Computed values

r²SCAN run on amorphous InGaZnO4, O atom (of a hydroxyl; neighbours In at 2.18 Å (which has 5 O), In at 2.23 Å (6 O), In at 2.52 Å (6 O); H at 0.970 Å; 0.97 Å from the defect) at interstitial H (charge +1; as a hydroxyl; nearest metals In at 2.6 Å, In at 2.6 Å, In at 2.8 Å, Ga at 3.3 Å and In at 3.3 Å) (remark: not checked against measurements; a learned potential made the glass; without the cell's charged background, about 0.2 eV higher per unit of positive charge; with the core hole its sign may differ) finished: O 1s binding energy shift in the initial-state approximation, relative to the O mean in the pristine film = 1.15 eV, initial-state O 1s core-level shift (CLS) from the same atom's binding energy in the pristine structure = 1.87 eV